DFT results

Q: What does DFT (LDA) give for rutile TiO2 with 1 Hf for Ti in 8 formula units ((001) film at 0% biaxial strain, space group C2/m) (remark: not checked against measurements)?
A: The strain energy referenced to the fully relaxed, stress-free cell is 0.0 meV per formula unit and the in-plane stress (σ$_{xx}$ + σ$_{yy}$)/2 (tensile positive) is 0.0 GPa.

Task: estimate the DFT (LDA) result for perovskite SrTiO3 with 4 Ca for Sr in 8 formula units (one quasi-random cell, (111) film at 0% biaxial strain, space group P1) (remark: not checked against measurements; the perovskite cell's tilts and polarity may come from its cation order).
Answer: strain energy referenced to the fully relaxed, stress-free cell 1.5 meV per formula unit

Q: What does DFT-PBEsol give for rutile-type TiO$_2$ with 2 substitutional Al on the Ti sublattice and 1 vacancy on the O sublattice per 16-formula-unit cell ((110) film, biaxial strain ε = 0%, minimum-energy configuration among those sampled, Cm space group) (remark: not checked against measurements; for one orientation of the dopants)?
A: The strain energy referenced to the fully relaxed, stress-free cell is 0.0 meV per formula unit and the in-plane stress (σ$_{xx}$ + σ$_{yy}$)/2 (tensile positive) is 0.0 GPa.

Q: What does r2SCAN+rVV10 give for the rutile modification of TiO$_2$ ((100) film strained 25% of the way to the lattice of RhO2, space group Pnnm) (remark: not checked against measurements)?
A: The strain energy referenced to the fully relaxed, stress-free cell is 5.2 meV per formula unit, the in-plane stress (σ$_{xx}$ + σ$_{yy}$)/2 (tensile positive) is 2.0 GPa, the imposed in-plane lattice strain via the basal cell edge (+ = tensile) is -0.61 % and the in-plane strain ε$_∥$ applied via c (> 0 for tension) is 1.14 %.

Q: What does r2SCAN+rVV10 give for perovskite-structured SrZrO$_3$ (coherently strained (001) film, biaxial ε$_∥$ = -1%, P21/m symmetry) (remark: not checked against measurements)?
A: The strain energy referenced to the fully relaxed, stress-free cell is 13.1 meV per formula unit and the in-plane stress (σ$_{xx}$ + σ$_{yy}$)/2 (tensile positive) is -3.1 GPa.

Q: What does r2SCAN+rVV10 give for perovskite-phase SrTiO$_3$ with Ba occupying 3 of the Sr sites in 4 formula units (lowest arrangement found, (001) film at -3% biaxial strain, space group P4mm) (remark: not checked against measurements; for one orientation of the dopants)?
A: The strain energy referenced to the fully relaxed, stress-free cell is 76.2 meV per formula unit and the in-plane stress (σ$_{xx}$ + σ$_{yy}$)/2 (tensile positive) is -7.6 GPa.

Task: estimate the r2SCAN+rVV10 result for RP-structured Sr$_5$Ti$_4$O$_{13}$ ((001) film at +0.5% biaxial strain, space group Ccc2) (remark: not checked against measurements; its symmetry isn't settled).
Answer: strain energy referenced to the fully relaxed, stress-free cell 13.8 meV per formula unit and in-plane stress (σ$_{xx}$ + σ$_{yy}$)/2 (tensile positive) 1.5 GPa

Q: What does DFT-PBEsol give for perovskite SrTiO3 with 3 Ba for Sr in 4 formula units (lowest arrangement found, (111) film clamped to the lattice of SrRuO3, space group Pm) (remark: not checked against measurements; for one orientation of the dopants)?
A: The strain energy referenced to the fully relaxed, stress-free cell is 33.3 meV per formula unit, the in-plane stress (σ$_{xx}$ + σ$_{yy}$)/2 (tensile positive) is -5.7 GPa and the biaxial strain ε (ε > 0 for tension) is -1.65 %.